DFT results

Q: What does LAK on r²SCAN geometries give for an H atom (neighbours Ga at 1.68 Å (which has 4 O), Zn at 1.82 Å (4 O); nearest O at 2.50 and 2.60 Å) at an O vacancy holding one H (charge 0; as H on metal; the missing O was bonded to 2 Ga and 1 Zn; nearest metals Ga at 1.9 Å, Ga at 2.0 Å, Zn at 2.3 Å, Ga at 3.2 Å and Ga at 3.3 Å) in a-GaZnO (Ga:Zn = 5:1) (remark: not checked against measurements; a learned potential made the glass; it may ionize in a larger cell; this form is never the stable one in HSE06)?
A: The one-third of the trace of the ¹H hyperfine tensor is 81.4 MHz, the ¹H hyperfine interaction along the principal axis of weakest coupling is 75.0 MHz, the second-strongest principal hyperfine coupling to the hydrogen-1 nucleus is 76.9 MHz and the principal ¹H hyperfine coupling constant of greatest magnitude is 92.2 MHz.

Task: estimate the r²SCAN+rVV10 result for the reaction Cu* + N2H4(g) → Cu(N2H4)* at a top Cu atom (originally bonded to 4 Cl) on CuCl2(001) (1.67 nm² cell) (remark: not checked against measurements; a lower magnetic state may exist; a state may be metastable).
Answer: reaction energy of ligand uptake -0.50 eV

Q: What does r2SCAN meta-GGA give for an O atom (bonded to 4 Zn at 1.91 to 2.03 Å) in a-InZnO (In:Zn = 1:1) (non-defective cell, melt-quench realization 1) (remark: such values missed their lab check; a learned potential made the glass)?
A: The ¹⁷O NMR quadrupolar coupling parameter C_Q is 1.16 MHz and the quadrupolar asymmetry parameter ηQ is 0.88.

Q: What does HSE06 on r²SCAN geometries give for an In atom (bonded to 6 O; 3.76 Å from the defect) at interstitial H (charge -1; as H on metal; nearest metals In at 1.8 Å, In at 2.0 Å, Ga at 2.8 Å, In at 3.0 Å and Ga at 3.1 Å) in a-InGaO (In:Ga = 3:1) (remark: such values missed their lab check, which had only other elements; a learned potential made the glass; usually not the lowest form at this charge)?
A: The quadrupole coupling constant C_Q of ¹¹⁵In is 125 MHz.

Task: estimate the PBEsol on r²SCAN geometries result for Zn_N in TiN [Fm-3m] (element-rich limits at μi = μi(pure element) or where a vacancy formation energy reaches zero, other compounds neglected) (remark: not checked against measurements).
Answer: solution energy of Zn under Ti-rich conditions, relative to bulk Zn 4.29 eV and solution energy of Zn under N-rich conditions, relative to bulk Zn 6.83 eV

Q: What does DFT (PBEsol) give for the band of the symmetric N-H stretch of hydrogen-bonded NH2 bonded to Si (the lower in wavenumber of 2 such; 2 modes per cell) at the reacting site after the step N-MoF5* + NH3 → N-MoF4(NH2)* + HF (earlier: MoF6 binds at N-H and loses F as HF; one surface proton had also moved) on β-Si3N4(0001) functionalized with NH2 at 6.0/nm² and NH at 6.0/nm² (1.5 nm² supercell) (remark: the product may have lower forms)?
A: The d_avg of the bonds involved in the stretching mode is 1.027 Å.

Q: What does rev-vdW-DF2//r²SCAN+rVV10 give for the reaction C6H11* + H2O → C6H12O + H* at a full inhibitor layer of 3-hexyne (bound by hexyne + H* → C6H11*; 2.8 per nm²) on Cu2O(100) with 5.6 bridging OH per nm² (a model of copper's native oxide) (1.43 nm² cell) (remark: r2SCAN+rVV10 missed its lab check on layers' densities and losses; a higher saddle may lie on the way)?
A: The activation energy Ea referenced to the adsorbed state is 2.01 eV and the transition-state energy referenced to the reactants at infinite separation is 1.53 eV.

Q: What does PBE0-D3(BJ)//ωB97X-D3(BJ) give for the polar dissociation of an isolated Mo(CF3)F5 molecule to MoF5⁻ and CF3⁺ by electron impact (remark: not checked against measurements)?
A: The 0 K thermochemical threshold energy is 6.71 eV.

Task: estimate the rev-vdW-DF2 result for AlH2(N(CH3)3) on RhAl(110), mixed Al/Rh termination.
Answer: shortest interfacial Al–Rh bond, adsorbate Al to surface Rh 2.47 Å, shortest bond from adsorbate Al to surface Al 2.88 Å, shortest interfacial H–Rh bond, adsorbate H to surface Rh 1.66 Å, intramolecular Al–N bond length of the adsorbed species 2.09 Å, longest C-N bond length in the adsorbate 1.49 Å and longest Al-H bond length in the adsorbate 1.96 Å

Task: estimate the HSE06 (partly with r²SCAN force constants) + T-matrix and Boltzmann transport result for Ba_Si in 4H-SiC (polytype 4H, cubic (k) Si site, charge state -2, N_def = 1E20 cm^-3, carrier scattering of phonons omitted) (remark: the same calculation in r2SCAN missed its lab check on dopants that give free carriers; from a small supercell, whose images affect the defect strongly).
Answer: average phonon-defect scattering rate at 2 THz due to the mass difference only 1.5 ns⁻¹, average phonon-defect scattering rate at 3 THz due to the mass difference only 13 ns⁻¹, average phonon-defect scattering rate at 4 THz due to the mass difference only 110 ns⁻¹, average phonon-defect scattering rate at 6 THz due to the mass difference only 240 ns⁻¹, average phonon-defect scattering rate at 8 THz due to the mass difference only 71 ns⁻¹ and average phonon-defect scattering rate at 12 THz due to the mass difference only 65 ns⁻¹

Q: What does HSE06 hybrid DFT give for Ca and Sn co-doped wurtzite AlN (8.33% and 8.33% of cation sites, respectively) (stress-free, Al40Ca4Sn4N48 SQS supercell, one configuration, monodomain) (remark: not checked against measurements)?
A: The second-order elastic constant C11 is 340 GPa, the second-order elastic constant C12 is 130 GPa, the second-order elastic constant C13 is 111 GPa, the second-order elastic constant C33 is 314 GPa and the second-order elastic constant C44 is 100 GPa.

Q: What does PBE0-D3(BJ) give for the gas-phase reaction Ge(OtBu)4 + H2O → Ge(OH)(OtBu)3 + tBuOH?
A: The absolute wavenumber of the transition state's imaginary normal mode is 718 cm^-1, the breaking O-H bond length in the transition state is 1.280 Å, the breaking Ge-O bond length in the transition state is 1.951 Å, the d(O-H) of the forming bond in the transition state is 1.128 Å and the d(Ge-O) of the forming bond in the transition state is 2.039 Å.

Task: estimate the ωB97M-V//PBE0-D3(BJ) result for the gas-phase reaction AsBr → As + Br.
Answer: bond dissociation energy at 298 K (as an enthalpy) 248.1 kJ/mol, G(products) − G(reactants) at 298 K and 1 bar 221 kJ/mol, G(products) − G(reactants) at 500 K and 1 bar 203 kJ/mol and G(products) − G(reactants) at 700 K and 1 bar 184 kJ/mol

Q: What does r²SCAN ΔSCF give for the nearest metal to an H on metal at an O vacancy holding two H (charge +2) in amorphous In-Ga-Zn oxide (In:Ga:Zn = 10:1:1) (remark: not checked against measurements; a learned potential made the glass)?
A: The In 3d XPS BE shift variability between sites where the probed atom is In (1 SD, n = 4) is 0.21 eV.

Q: What does harmonic transition-state theory on rev-vdW-DF2 give for the reaction Co(NO)* → Co* + NO* on Co(0001) (remark: this method missed its lab check on barriers; a ligand is bound by another atom than usual)?
A: The log10 of the forward rate constant in s⁻¹ at 200 °C is 10.7, the log10 of the forward rate constant in s⁻¹ at 300 °C is 11.1 and the log10 of the forward rate constant in s⁻¹ at 400 °C is 11.4.

Task: estimate the ωB97X-D3(BJ) result for the exit-channel complex of the gas-phase Co(CH2CHCH2)(CO)3 + SiH4 → Co(SiH3)(CO)3 + CH3CHCH2 silylation (spin singlet).
Answer: entropy change from the isolated reactants at 298 K and 1 bar -139.9 J/(mol K), C···Si separation in the additional bonding contact between the reactants 2.65 Å, Mayer bond index of the additional C–Si bond joining the two reactants 0.13 and Hirshfeld charge of the first reactant fragment 0.00 e

Q: What does r²SCAN+rVV10 give for the reaction [C4H9S]* + InMe3 → Me* + [C4H9S]InMe2 (InMe3 = trimethylindium) at a full inhibitor layer of butanethiol (bound by BuSH → C4H9S* + ½ H2; 5.9 per nm²) on clean Mo(110) (1.54 nm² surface unit cell) (remark: not checked against measurements; from a constrained structure, not a true saddle; the top may be a constrained point on the way into the layer)?
A: The transition-state energy referenced to the reactants at infinite separation is 2.49 eV.

Task: estimate the r²SCAN+rVV10 result for one CO2 molecule in hydrogen-containing amorphous carbon (36 at.% H, cell formula C96H54) (saddle point at one simulation cell's bottleneck, 21-membered C ring, centred 1.52 Å from the closest atom of the pristine glass, closest contact O···H 1.83 Å) (remark: the glass is a bond-switching model; for the intact gas, which may also react with the glass).
Answer: 7th highest harmonic frequency from the guest-only partial Hessian 190 cm^-1 and 8th highest harmonic frequency from the guest-only partial Hessian 110 cm^-1

Q: What does rev-vdW-DF2//r²SCAN+rVV10 give for the reaction HfCl4 → HfCl3* + Cl* (dissociative adsorption) on bare Al(111) (1.10 nm² cell) (remark: not checked against measurements)?
A: The adsorption energy before reaction, E(adsorbed) − E(separated) is -0.87 eV and the reaction energy with the separated reactants as the zero of energy, to the product is -0.62 eV.

Q: What does r²SCAN with half a core hole give for an O atom (neighbours Ga at 1.85 Å (which has 4 O), In at 2.06 Å (4 O), In at 2.14 Å (5 O); 2.52 Å from the defect) at an O vacancy (charge 0; the missing O was bonded to 4 In; nearest metals In at 1.8 Å, In at 2.2 Å, In at 2.3 Å, In at 2.5 Å and In at 3.7 Å) in amorphous In-Ga-Zn oxide (In:Ga:Zn = 5:1:3) (1 eV broadening, energy scale calibrated to ZnO's measured peak) (remark: such values missed their lab check; a learned potential made the glass)?
A: The O K-edge absorption onset at a cross section of 0.25 Mb is 531.05 eV, the spectral centroid Ec of the oxygen K-edge absorption in the range 528 to 548 eV is 538.56 eV, the energy of the 1st of 4 peaks in the oxygen K-edge X-ray absorption spectrum is 534.1 eV, the position of the 2nd of 4 oxygen K-edge absorption peaks is 537.8 eV, the energy of the 3rd of 4 peaks in the O K-edge XAS spectrum is 539.4 eV and the energy position of peak 4 of 4 in the O K-edge X-ray absorption near-edge structure is 541.4 eV.

Q: What does scalar-relativistic r²SCAN give for an isolated system of one neutral sulfur atom and one neutral zinc atom (lowest state found, repulsive part of V(R), classical collision of moving S with stationary Zn, lab-frame projectile energy) (remark: not checked against measurements)?
A: The cross-section for nuclear stopping at an energy of 149 eV is 200 eV Å², the cross-section for nuclear stopping at an energy of 447 eV is 358 eV Å², the cross-section for nuclear stopping at an energy of 1490 eV is 630 eV Å² and the cross-section for nuclear stopping at an energy of 4471 eV is 894 eV Å².

Q: What does PBEsol ΔSCF on r²SCAN geometries give for the Cl_O–H_i complex in corundum (Al2O3) (charge +2, atom: Al with 5 O at 1.81 to 2.02 Å and 1 Cl at 2.13 Å, 2.1 Å from the defect) (remark: such values missed their lab check, which had only other elements)?
A: The binding-energy shift of the Al 2p photoemission peak from its position in the defect-free material is 0.64 eV.

Q: What does RPBE//rev-vdW-DF2 give for c-CCHCHCHCH on Al3Sc(111) with mixed Al/Sc termination (remark: the same calculation in rev-vdW-DF2 missed its lab check)?
A: The formation energy referenced to gas-phase CH4 and H2 is 6.45 eV.

Task: estimate the r²SCAN+rVV10 result for w-GaN with a 180° domain wall on (11-20) (a-plane (armchair) inversion domain boundary, -1% basal-plane biaxial strain).
Answer: Ga mean bond length (domain interior) 1.934 Å, average bond length of Ga at the domain wall 1.927 Å and mean Ga bond length at the transition state for domain-wall motion 1.922 Å

Q: What does r²SCAN+rVV10//rev-vdW-DF2 give for the surface reaction C2H2(ads) → CHC(ads) + H(ads) on Ni/Si-terminated NiSi(111) with 13.0 Si adatoms per nm² (1.16 nm² surface supercell) (remark: the same calculation in rev-vdW-DF2 missed its lab check on clean surfaces' barriers)?
A: The activation energy from the adsorbed reactant is 1.84 eV, the Ea,rev (from separately adsorbed products) is 1.24 eV, the saddle-point energy with respect to the gaseous reactant is -0.99 eV and the TS energy shift, covered minus clean surface, gas-referenced is 0.20 eV.

Q: What does DD-PBE0 + transition-state theory with r²SCAN prefactors give for H interstitial in amorphous InGaZnO4 (cooling rate 3 K/ps) (168-atom supercell, sample 8) (remark: a learned potential made the glass; the activation energy is too high, to judge by measurements)?
A: The Ea of defect diffusion in charge state +1, 100–400 °C is 1.29 eV and the base-10 logarithm of the diffusivity prefactor D0 in cm²/s in the +1 charge state, 100–400 °C is -1.6.

Task: estimate the HSE06-D3(BJ) result for the band of the twist of NH2 bonded to Hf and Si (mixed with the wag of NH2 bonded to Hf and Si; the lower in wavenumber of 2 such; one mode per cell) at the reacting site after the step N-H* + HfCl4 → N-HfCl3* + HCl on α-cristobalite SiO2(101) at a coverage of 4.9 NH2 nm⁻² (1.6 nm² supercell) (remark: not checked against measurements; one of several forms of this termination; the product may have lower forms).
Answer: infrared band strength per cell for out-of-plane polarisation 55 km/mol

Q: What does a collision-limit estimate on r²SCAN-D4//PBE0-D3(BJ) give for the gas-phase reaction Ir(allyl)(C2H4)2 → Ir(allyl)(C2H4) + C2H4 (remark: not checked against measurements)?
A: The upper bound on log10(k∞/s⁻¹) at 200 °C is 1.4, the upper bound on log10(k∞/s⁻¹) at 300 °C is 4.4 and the upper bound on log10(k∞/s⁻¹) at 400 °C is 6.5.

Task: estimate the ωB97M-V//r²SCAN+rVV10 result for the reaction O-H* + O-ZnEt* → (O)2Zn* + C2H6 (later ligand exchange; following O-H* + ZnEt2 → O-ZnEt* + C2H6; the grafted Zn is bonded to one O and one OH of the surface) on hydroxylated HfO2 (monoclinic) (-111), 2.3 terminal + 2.3 bridging OH/nm^2 (surface cell area 1.31 nm²) (remark: not checked against measurements).
Answer: reaction energy to the separated products 1.37 eV, reaction energy to infinitely separated products (best site among those sampled) 1.29 eV, reaction energy with products still adsorbed 0.96 eV and ΔE_des of the gaseous product 0.41 eV

Q: What does optB88-vdW//rev-vdW-DF2 give for splitting of chemisorbed SiHBr3 into adsorbed SiHBr2 and a bromine adatom on Si-terminated MoSi2(112) with the tetragonal structure (remark: the same calculation in rev-vdW-DF2 missed its lab check)?
A: The activation energy from the adsorbed reactant is 0.46 eV and the saddle-point energy with respect to the gaseous reactant is -0.16 eV.

Task: estimate the B3LYP-D4/C-PCM with no outer waters result for aqueous [Ba(NH3)(H2O)8]²⁺ (capped square antiprismatic, singlet).
Answer: Ba–N(ammine) bond distance 2.914 Å, d_min(Ba–OH2) 2.824 Å and largest Ba–Ow bond distance 2.915 Å

Task: estimate the RPBE result for Pd_Co in B20 CoSi [P2_13] (remark: not checked against measurements).
Answer: lowest principal elastic dipole moment (positive sign: defect expands the lattice) 7.5 eV, second-largest principal component of the elastic dipole tensor (positive if the defect expands the lattice) 7.5 eV and highest principal component of the elastic dipole tensor, P_max (positive for expansion of the host) 9.9 eV